Computed values

Q: What does GLLB-SC give for 1T-HfSe₂ [P3̄m1]?
A: The harmonic average of the effective mass of holes over crystal directions is 0.295 m_0.